First-principles data

| Compound | Space group | Case | Method | Cell volume per atom [Å³ per atom] |
|---|---|---|---|---|
| ordered MoS0.5Te1.5 | P-3m1 | (0001) plane strained biaxially by -2% | r2SCAN+rVV10 | 22.9 |
| TiPSe | Immm | - | DFT (PBEsol) | 16.0 |
| KNaS | P4/nmm | - | MACE-MPA-0 (machine-learned potential) | 26.5 |
| Na2GeBr2Cl2 | Cmmm | +2% uniaxial strain parallel to [010] | DFT (r2SCAN) | 27.1 |